formula  space group  case  method  remark  result
Ag_5 on clean rutile TiO2(110)  -  lowest flat-lying form  r2SCAN+rVV10  depends on the slab's thickness  closest Ag···Ag contact within the cluster 2.64 Å; d_min to surface O 2.33 Å; qB(cluster) 0.90 e; sum of the Hirshfeld spin moments of the cluster atoms 0.0 μ_B; cluster adhesion energy referenced to the unrelaxed gas-phase cluster in its supported shape (positive means bound) 4.33 eV
a-In-Ga-O (cation ratio In:Ga = 1:5)  -  O atom (bonded to 3 Ga; 3.15 Å from the defect) at an O vacancy with two H 3.9 and 4.1 Å away (charge 0; as two H on metals; the missing O was bonded to 3 Ga; the metals nearest to the vacant site are Ga at 2.1 Å, Ga at 2.1 Å, Ga at 2.8 Å, Ga at 2.9 Å and Ga at 2.9 Å)  HSE06 on r2SCAN geometries  such values missed their lab check; a learned potential made the glass; includes a lasting rearrangement of the glass  ¹⁷O quadrupolar coupling constant C_Q 5.30 MHz
the aqueous cleavage of the In-O bond of In(OH)2(H2O)-OIn(OH)2(H2O) (a cluster model of In2O3) by H2O2 (keeping its O-O bond)  -  3 further explicit waters, etchant at 1 mol/L, a path on which the metal first binds the new group  LC-ωPBE-D3(BJ)/SMD//B3LYP-D4  this method missed its lab check; includes the metal's uptake of water; the metal may hold too few waters; forms with a further bridge, which can be much lower, were left out  relative Gibbs energy of the pre-reactive complex (25 °C, separated reactants as zero) -41.6 kJ/mol; free energy of TS1 (In–O formation with H transfer) relative to the isolated reactants at 25 °C -12.6 kJ/mol; Gibbs free energy change from the separated reactants to the bond-intact intermediate bearing a new non-water ligand on the metal center at 25 °C -46.3 kJ/mol; ΔG‡(TS2) with respect to the separated reactants for In–O bond scission at 25 °C -7.4 kJ/mol; Gibbs free energy of the product complex relative to the separated reactants at 25 °C -15.1 kJ/mol
amorphous In-Ga-Zn oxide (In:Ga:Zn = 1:3:6)  -  O atom (bonded to 1 In, 1 Ga and 2 Zn; 3.51 Å from the defect) at an O vacancy (charge 0; the missing O was bonded to 1 Ga and 3 Zn; nearest metals Ga at 1.4 Å, Zn at 1.7 Å, Zn at 1.8 Å, Zn at 2.5 Å and Zn at 3.5 Å)  LAK on r2SCAN geometries  such values missed their lab check; a learned potential made the glass  ¹⁷O quadrupolar coupling constant C_Q 3.36 MHz
OsAl  Pm-3m  In on Al's site  RPBE on r2SCAN geometries  not checked against measurements  In impurity formation energy, referenced to bulk In and bulk Al 2.65 eV
homogeneous gas-phase protolytic reaction between Ga(C2H5)2(OH) and H2O producing Ga(C2H5)(OH)2 and C2H6  -  -  ωB97M-V//ωB97X-D3(BJ)  -  Eckart tunneling correction factor for the highest transition state at 100 °C 4.5; Eckart tunneling correction factor for the highest transition state at 200 °C 2.4; Eckart tunneling correction factor for the highest transition state at 300 °C 1.8; Eckart tunneling correction factor for the highest transition state at 400 °C 1.5
wurtzite-type ZnO(10-10), clean surface  -  etch step (*Br)2(*O)2(*OH)Zn → the surface without it + ZnBr2(g) (ZnBr2 leaving; once the site has reacted with 2 HBr), 1.34 nm² cell  ωB97M-V//r2SCAN+rVV10  not checked against measurements; it's only for a move to another site; the saddle may be that of another motion  barrier height 1.62 eV; reverse activation barrier relative to the adsorbed products 1.46 eV; largest cumulative energy rise from any state to a later one on the reaction and desorption pathway 3.13 eV
tetragonal Nb4N3  I4/mmm  Au diffusing interstitially  r2SCAN meta-GGA  not checked against measurements  in-plane migration barrier, (001) plane 3.42 eV; upper bound on the migration barrier for three-dimensional diffusion 4.00 eV; formation energy of the highest transition state for Au migration, referenced to bulk Au 8.67 eV
(CH3)2NNH2(ads) → CH3N(CH2)NH2(ads) + H(ads) on Ir(111) at a CO precoverage of 7.8 nm⁻²  -  1.03 nm² cell  optB88-vdW//rev-vdW-DF2  the same calculation in rev-vdW-DF2 missed its lab check on clean surfaces' barriers; the layer rearranges into a higher form than its reference, and a lower one may exist  forward activation barrier from the adsorbed reactant 1.24 eV; difference in gas-referenced transition-state energy between the covered and clean surfaces (covered − clean) 1.12 eV
O_i point defect near the interface of a-HfO2 on a-InGaZn4O7  -  1.6 Å into the amorphous HfO2 from interface 2, bonded to 1 O at charge +2, bonded to 1 Hf + 1 In + 2 Zn at charge -2  HSE06 hybrid DFT  one site in one model; its depth differs with its charge  net spin magnetic moment in charge state +2 2 μ_B; distance from the O atom to its nearest bonded neighbour, O, charge state +2 1.195 Å; IAO partial charge on O (charge state +2) 0.11 e; max. Hirshfeld spin per atom (O, q = +2) 0.99 μ_B
amorphous In-Ga-Zn oxide (In:Ga:Zn = 3:1:2)  -  Ga atom (neighbours O at 1.85, 1.86 and 1.88 Å; nearest metal Ga at 3.09 Å; 1.72 Å from the defect) with the most spin in its sphere at an O vacancy with one H 2.2 Å away (charge 0; as H on metal; the missing O was bonded to 2 In and 1 Ga; the metals nearest to the vacant site are Ga at 1.7 Å, In at 2.0 Å, In at 2.4 Å, Ga at 3.4 Å and Zn at 3.5 Å)  HSE06 on r2SCAN geometries  a learned potential made the glass; this form is never the stable one in HSE06  s-projected atomic spin population (PAW sphere) 0.119 electrons; p spin population ρp inside the atom's PAW sphere 0.112 electrons; l = 2 spin population in the atom's PAW augmentation sphere 0.006 electrons
bare Co(0001) surface  -  ordered monolayer of the carboxylic acid C8H8O2 (R-COOH → RCOO* + ½ H2, R = benzyl), 3.17 molecules per nm², 1 per cell  rev-vdW-DF2  this kind of calculation missed its lab check  z_max(molecules) − z_max(uncoated surface), excluding H atoms 6.3 Å